According to DD-r2SCANH, C2H6Hg (space group P21/c) (+2.25% [001]/[010] shear strain) has a computed electronic band gap of 6.79 eV.